Simulation summary

Compound, Space group, System, Theory, Angle of the motion from the c axis (for the defect's S) [degrees]
wurtzite GaN, P63mc, "S on N's site next to a vacancy of Ga, charge -2, Cs symmetry, local vibrational mode: the highest of 4, mainly a stretch of Ga-S, in a phonon gap", DFT-r2SCAN, 58